Calculated properties

r2SCAN on r2SCAN+rVV10 geometries run on clean (0001) surface of ruthenium, surface Ru atom (bonded to 9 Ru, and to 2 C of the adsorbate; 0.3 Å above the adsorbate-free surface's top heavy atom) beside reacted W(CO)6 (split into C5O5W (on Ru) and CO (on Ru)), adsorbed at a surface density of 0.99 × 10¹⁴ per cm² (remark: other products may be lower) finished: ground-state Bader charge of Ru = 0.19 e, Bader charge on Ru in the core-hole state, including the charge of the hole = -0.12 e